Computed values

| crystal | space group | case | functional | result |
|---|---|---|---|---|
| trigonal Ni₇TiO₁₆ | P-3m1 | - | r²SCAN+U+rVV10 | bulk elastic modulus 81 GPa |
| orthorhombic WNiB | Pnma | - | DFT-r2SCAN | E_form -0.37 eV per atom |
| rhombohedral Fe₃CoGa | R-3m | elements: metals | DFT-r2SCAN | formation energy of the most stable exchange antisite pair -0.12 eV |
| trigonal Ca₇Cu₁₆MnS₁₆ | P-3m1 | - | DFT-r2SCAN | maximum local moment m_max 4.43 μB; μ_0M_s 0.00 T; min(E_non-FM) − EFM -3 meV per magnetic atom |